{"formula": "LaAuS2O", "sg": "P21", "xc": "PBEsol+D3(BJ)", "remark": "doubtful: it includes the strain energy of another functional's geometry", "enthalpy of mixing ΔH_mix from the P21/m end members LaAuO3 and LaAuS3 [meV per atom]": 58.41}